Formula  Space group  Method  Result
CsYAuTe3  Cmcm  r2SCAN+rVV10  states at the Fermi level per eV per atom of its element (Y 4d) 0.14; states at the Fermi level per eV per atom of its element (Au 5d) 0.34; states at the Fermi level per eV per atom of its element (Te 5s) 0.004; states at the Fermi level per eV per atom of its element (Te 5p) 0.67
Ta3Nb3Au  P-1  r2SCAN meta-GGA  mean Bader basin volume (Ta) 17.4 Å³; mean Bader basin volume (Nb) 16.7 Å³; mean Bader basin volume (Au) 22.2 Å³
InTa3S6  P6_3/mcm  r2SCAN meta-GGA  width of hyperbolic range 0.30 eV; mean interband ε2 from 800 to 2500 nm 2.5
V6PtIn  Pm-3  r2SCAN meta-GGA  bulk modulus 152 GPa